First-principles data

| Crystal | Symmetry | Theory | Width of hyperbolic range [eV] | Mean interband ε2 from 800 to 2500 nm |
|---|---|---|---|---|
| monoclinic Sr2Ag7Al3 | #10 | r2SCAN meta-GGA | 0.00 | 31 |
| orthorhombic La2In5Ga | #38 | r2SCAN meta-GGA | 0.00 | 50 |
| tetragonal NbVPd2 | #123 | r2SCAN meta-GGA | 0.00 | 53 |
| SrPt2Zn | R-3m | r2SCAN meta-GGA | 0.00 | 37 |
| tetragonal La3In | #139 | r2SCAN meta-GGA | 0.00 | 47 |
| tetragonal NdNi2As2 | #139 | r2SCAN meta-GGA | 0.00 | 31 |
| La3Mg3IrPt2 | P-62m | r2SCAN meta-GGA | 0.00 | 42 |
| orthorhombic TmZn2 | #74 | r2SCAN meta-GGA | 0.00 | 41 |
| tetragonal SmCo9Si4 | #140 | r2SCAN meta-GGA | 0.00 | 47 |
| monoclinic Ca2Cu3Si2 | #12 | r2SCAN meta-GGA | 0.00 | 27 |
| Ba2Pt4Ge3Sb | P-4m2 | r2SCAN meta-GGA | 0.00 | 31 |
| tetragonal MnNi5Ge | #123 | r2SCAN meta-GGA | 0.00 | 33 |
| NiPd2B | Pmma | r2SCAN meta-GGA | 0.00 | 50 |
| Pd8GeTe2 | C2/m | r2SCAN meta-GGA | 0.00 | 36 |
| orthorhombic YMg4Ir | #51 | r2SCAN meta-GGA | 0.00 | 44 |
| SrPd2InSn | P21/m | r2SCAN meta-GGA | 0.00 | 35 |
| tetragonal Y2Rh5AgB2 | #127 | r2SCAN meta-GGA | 0.00 | 28 |
| hexagonal Hf4AuGeN2 | #187 | r2SCAN meta-GGA | 0.00 | 46 |
| CoPd3Te8 | C2/m | r²SCAN+rVV10 | 0.00 | 49 |
| tetragonal YSc2Mg | #99 | r2SCAN meta-GGA | 0.00 | 34 |
| orthorhombic Ca3MgGa | #63 | r2SCAN meta-GGA | 0.00 | 37 |
| Ti5Ga2As | Amm2 | r2SCAN meta-GGA | 0.00 | 35 |
| rhombohedral YScSbSe | #160 | r²SCAN+rVV10 | 0.06 | 14 |
| Pd2Se | C2/c | r2SCAN meta-GGA | 0.00 | 52 |